Hf2IrAgSn2 (space group R3m, #160), +1.6% [1-100] uniaxial strain
functional: SCAN
mh* (harmonic average over directions): 0.377 m₀

Co2Pt3Al5 (space group Cmmm, #65)
functional: PET-OMat-S (machine-learned potential)
frequency of the lowest Γ-point optical mode (negative values denote imaginary frequencies): 33.19 cm^-1

AuCuIn2O4 (space group C2/m, #12), [100] axis strained by -2.4%, remaining dimensions unchanged
functional: MACE-MPA-0+D3(BJ) (machine-learned potential)
E_strain: 6.962 meV/atom
tension-positive uniaxial stress: -6.490 GPa

Sn2S3Se (space group Imm2, #44), -1.2% [100] uniaxial strain
functional: GGA-PBEsol
calculated bandgap energy: 0.5 eV

ruthenium tetraoxide (RuO4) (space group C2/c, #15), at a pressure of 4 GPa
functional: r2SCAN+rVV10
mh* (harmonic average over directions): 1.674 m₀

β-sodium metagallate
functional: MACE-MPA-0 (machine-learned potential)
formation enthalpy: -2.0 eV/atom

manganese(II) molybdate (MnMoO4) (space group Cmmm, #65)
functional: LDA
distance from Mo to its farthest first-shell neighbor: 1.979 Å

TiTaN2O (space group Fmmm)
functional: optB88-vdW
density of states N(E) averaged over approximately EF ± 0.2 eV: 0.453 states/eV per atom
spin polarization near the Fermi level: 89.75 %
maximum local spin moment: 0.922 Bohr magnetons

CsCu2I3 (space group Cmcm, #63)
functional: GGA-PBEsol
mh* (harmonic average over directions): 0.886 m₀

seifertite (silicon(IV) oxide) (space group Pbcn, #60), at a pressure of 8 GPa
functional: PBE+D3
remark: doubtful: it includes the strain energy of another functional's geometry
enthalpy difference with respect to the Pa-3 structure: -298.1 meV/atom

Cr2HfTiN4 (space group P2/m, #10)
functional: GGA-PBEsol
remark: doubtful: it includes the strain energy of another functional's geometry
formation enthalpy: -1.4 eV/atom

Ga3Al3PSb5 (space group P3m1, #156)
functional: PET-MAD-S 1.6 (machine-learned potential)
formation enthalpy: -0.3 eV/atom